formula	space group	theory	maximum absolute site-projected moment within Ni spheres [Bohr magnetons]
SnIn2NiO6	R3	HSE06	1.73